[DFT-HSE06] Ca3Au2Zn9 intermetallic (C2/m, #12), neutral V_Ca (next to 2 Au and 14 Zn), 28-atom simulation cell, with respect to the elemental phases (remark: doubtful: it includes the strain energy of another functional's geometry): defect formation energy = 2.32 eV
[DFT-r2SCAN] manganese zinc oxide Mn2ZnO6 (P-31m, #162), neutral Cu_i, 27-atom simulation cell, with respect to the elemental phases (remark: doubtful): defect formation energy = -2.32 eV
[DFT-r2SCAN] TaPd6Te (P4/mmm), neutral C interstitial, 32-atom cell, from the pure elements: defect formation energy = 2.53 eV
[PET-OMat-S (machine-learned potential)] Hf4InTe8 (R-3m), neutral Hf vacancy (site 2 of 2), 26-atom cell, from the pure elements: defect formation energy = 3.68 eV
[MS-PBEl] CaGa4 intermetallic (P-1, #2), neutral V_Ga (site 2 of 2), 25-site supercell, μ_Ga at the Ga-rich limit (remark: doubtful: it includes the strain energy of another functional's geometry): defect formation energy = 0.67 eV
[r2SCAN+D3(BJ)-ATM] lanthanum silver cadmium phosphide LaAgCdP2 (P3m1, #156), neutral V_Cd, 45-atom simulation cell, with respect to the elemental phases: defect formation energy = 2.33 eV
[DFT-PBEsol] Mg3Pt2PdGa3 intermetallic (P31m, #157), neutral V_Pt, 27-atom simulation cell, with respect to the elemental phases: defect formation energy = 2.02 eV
[DFT-HSE06] Rb2KRhCl6 (P-3m1), neutral Cl vacancy, 30-atom cell, from the pure elements: defect formation energy = 2.05 eV
[DFT (LDA)] NpAsSe (P4/nmm, #129), neutral V_As, 24-atom simulation cell, with respect to the elemental phases (remark: doubtful: it includes the strain energy of another functional's geometry): defect formation energy = 1.71 eV
[PET-OMat-S (machine-learned potential)] calcium hafnium niobium nitride Ca4HfNb3N8 (R-3m, #166), neutral V_N (next to 3 Ca and 3 Nb), 32-atom simulation cell, with respect to the elemental phases: defect formation energy = 2.94 eV
[DFT-HSE06] sodium acid fluoride (Pnnm, #58), neutral V_H, 32-atom simulation cell, with respect to the elemental phases (remark: doubtful: it includes the strain energy of another functional's geometry): defect formation energy = 3.96 eV
[DFT-r2SCAN] BaPtIn5 intermetallic (P4/mmm, #123), neutral V_Ba, 28-atom simulation cell, with respect to the elemental phases: defect formation energy = 2.14 eV
[r2SCAN+D3(BJ)-ATM] GaAlBP3 (P3m1, #156), neutral V_P (site 1 of 6), 48-atom simulation cell, with respect to the elemental phases: defect formation energy = 3.61 eV
[vdW-DF2] magnesium tin zinc oxide MgSn4ZnO6, neutral Zn_Sn (site 2 of 4) in a sheet, 36-atom simulation cell, with respect to the elemental phases (remark: doubtful: it includes the strain energy of another functional's geometry): defect formation energy = 0.49 eV
[rev-vdW-DF2] TiSnS3Se (P3m1, #156), neutral V_S (site 2 of 6), 36-atom simulation cell, with respect to the elemental phases: defect formation energy = 1.53 eV
[DFT-r2SCAN] MgY3Cu8 intermetallic (Cm, #8), neutral V_Y (next to 12 Cu, 1 Mg and 3 Y), 36-atom simulation cell, with respect to the elemental phases: defect formation energy = 0.79 eV
[DFT-r2SCAN] ordered Cd0.75Zn0.25S (Amm2, #38), neutral Zn_Cd (site 1 of 2), 32-atom simulation cell, with respect to the elemental phases: defect formation energy = -0.24 eV
[PET-OMat-S (machine-learned potential)] niobium molybdenum chromium carbide NbMoCr2C2 (P4mm, #99), neutral V_Cr (site 2 of 2), 24-atom simulation cell, with respect to the elemental phases: defect formation energy = 2.14 eV
[DFT-r2SCAN] Ti3AuAl2 intermetallic (P4/mmm, #123), neutral Ti_Au, 24-atom simulation cell, with respect to the elemental phases: defect formation energy = 1.17 eV
[DFT-PBEsol] VW5Mo6 intermetallic (Immm, #71), neutral vanadium-on-Mo antisite defect (next to 1 V and 7 W), 24-atom simulation cell, with respect to the elemental phases: defect formation energy = -0.25 eV
[r2SCAN+rVV10] yttrium scandium nitride YScN2 (R-3m, #166), neutral V_Y, 28-atom simulation cell, with respect to the elemental phases: defect formation energy = 9.23 eV
[vdW-DF2] Ga4PAsSb2 (Pmm2, #25), neutral V_Sb, 32-atom simulation cell, with respect to the elemental phases (remark: doubtful: it includes the strain energy of another functional's geometry): defect formation energy = 0.06 eV
[r2SCAN+D3(BJ)-ATM] TeSe2 (C2, #5), neutral Te_i, 24-site supercell, μ_Te at the Te-rich limit: defect formation energy = 1.75 eV
[MACE-MPA-0 (machine-learned potential)] Sr2ScRuO6 (R-3), neutral O interstitial, 30-atom cell, from the pure elements (remark: not the ground state): defect formation energy = 1.01 eV